Calculated properties

compound & symmetry & method & remark & highest optical phonon frequency at Γ [cm-1] \\
\hline
MgRu2Sn2 & P4/mbm, no. 127 & MACE-MPA-0 (machine-learned potential) & without LO-TO splitting & 214 \\